With r2SCAN meta-GGA, we obtain for Ag at the Σ3 (111)[1-10] symmetric tilt grain boundary in fcc Cu (substituting for Cu 2.1 Å from the boundary plane, one solute atom per 0.66 nm²) (remark: this method missed its lab check) a ΔE_seg (bulk Cu substitutional reference, negative = exothermic segregation) of 0.01 eV.